{"formula": "tetragonal GaGeNb2Sb2", "sg": "P-4m2", "xc": "HSE06", "K0 [GPa]": 139}